1. magnesium (P63/mmc), mode I cleavage on (11-20), interlayer spacing 1.59 Å at the cleavage plane: DFT (r2SCAN) density of broken bonds 42.4 per nm², longitudinal elastic stiffness along the plane's normal 71 GPa